- La11Ru12C18 [I-43m]: r2SCAN formation energy -0.3 eV per atom
- HfMn<sub>4</sub>Al<sub>8</sub> [I4/mmm]: r2SCAN formation energy -0.3 eV per atom
- Ni<sub>5</sub>Cu<sub>4</sub> [I4/mmm]: r2SCAN formation energy 0.1 eV per atom
- LiAgMoCl<sub>6</sub> [P-31c]: r²SCAN+U formation energy -1.2 eV per atom
- TiCoNiSi [F-43m]: r2SCAN formation energy -0.6 eV per atom
- FeGe<sub>2</sub>O<sub>4</sub> [P4<sub>1</sub>22]: r²SCAN+U formation energy -1.4 eV per atom
- SrLaAg<sub>2</sub>Ge<sub>2</sub> [P-3m1]: r2SCAN formation energy -0.6 eV per atom
- LiSnSbS<sub>4</sub> [Imma]: r2SCAN formation energy -0.6 eV per atom
- Y<sub>4</sub>SiAsSe<sub>2</sub> [P2/m]: r2SCAN formation energy -1.8 eV per atom
- FrClF<sub>4</sub> [C2/c]: r2SCAN formation energy -1.5 eV per atom
- ordered Hf<sub>0.7</sub>Zr<sub>0.3</sub> [Immm]: r2SCAN formation energy 0.1 eV per atom
- Ce<sub>3</sub>Sn<sub>7</sub> [Cmmm]: r2SCAN formation energy -0.6 eV per atom
- Pd<sub>2</sub>Pt<sub>2</sub>Cu<sub>3</sub> [C2/m]: r2SCAN formation energy -0.1 eV per atom
- K2YPaS4 [P2/m]: r²SCAN+rVV10 formation energy -2.0 eV per atom
- Ir(SH)S [P2<sub>1</sub>/m]: r²SCAN+rVV10 formation energy -0.3 eV per atom
- AgIn<sub>6</sub>Bi<sub>2</sub> [P2<sub>1</sub>/c]: r²SCAN+rVV10 formation energy 0.0 eV per atom
- Li<sub>4</sub>ZnBr<sub>6</sub> [Cc]: r²SCAN+rVV10 formation energy -1.5 eV per atom
- Ta<sub>6</sub>NbRu [I4/mmm]: r2SCAN formation energy -0.2 eV per atom
- Sc<sub>4</sub>Rh<sub>3</sub>Au [Pmmm]: r2SCAN formation energy -1.0 eV per atom
- Y<sub>5</sub>RhPd<sub>2</sub> [Pbam]: r2SCAN formation energy -0.7 eV per atom
- Rb<sub>2</sub>HgO [Cm]: r²SCAN+rVV10 formation energy -0.8 eV per atom
- CrAu<sub>6</sub>Zn<sub>2</sub> [P-1]: r2SCAN formation energy -0.1 eV per atom
- BaCuScTe2Se [Cmcm]: r²SCAN+rVV10 formation energy -1.5 eV per atom
- ordered LaMg<sub>0.75</sub>Zn<sub>0.25</sub> [P4/mmm]: r2SCAN formation energy -0.2 eV per atom
- Sr<sub>2</sub>MnZn<sub>3</sub>Ge<sub>4</sub> [P-4m2]: r2SCAN formation energy -0.4 eV per atom
- C14 TmOs<sub>2</sub>: r2SCAN formation energy -0.4 eV per atom
- Y<sub>2</sub>AgGa<sub>3</sub> [Cm]: r2SCAN formation energy -0.6 eV per atom
- Nb6FeAl [Pm-3]: r2SCAN formation energy -0.1 eV per atom
- LaNi<sub>5</sub>B<sub>2</sub> [Immm]: r2SCAN formation energy -0.3 eV per atom
- CaLa<sub>2</sub>Ag<sub>2</sub> [P4/mbm]: r2SCAN formation energy -0.2 eV per atom
- Ca<sub>6</sub>N<sub>3</sub>I<sub>2</sub>Cl [P-3m1]: r2SCAN formation energy -1.5 eV per atom
- K5CuO2Se [P4/mmm]: r²SCAN+rVV10 formation energy -1.3 eV per atom